Simulation summary

CoRuVSi₃ [R3m, rhombohedral], under biaxial strain of +1% in the (0001) plane by DFT (r2SCAN) -> lattice constant a 3.864 Å, cell length c 19.66 Å, volumetric mass density 5.783 g/cm^3, average nearest-neighbor distance 2.334 Å, minimum first-shell coordination distance d_min of Si 2.249 Å, maximum distance from Si to its first-shell neighbors 2.762 Å